With DFT (PBEsol), we obtain for tetragonal Mg-Mn-Cu-Zn compound MgMnCu₄Zn₂ (P4/mmm) (-1.5% (100) biaxial strain) a volume of 13 A^3/atom. Calculations on NiBiNO (P4/nmm) with r²SCAN+rVV10 yield a density of states within about 0.2 eV of the Fermi energy of 0.214 states/eV per atom. With DFT (LDA), we obtain for tetragonal ordered Ba₀.₅Sr₀.₅O (P4/mmm) a calculated electronic band gap of 1.9 eV. Calculations on monoclinic Cs₂CoSeSF (Cm) (+2% [112̄0] uniaxial strain) with hybrid DFT (HSE06) yield a d_max from Co to its first coordination shell of 2.475 Å and an average transverse strain of -0.458 %.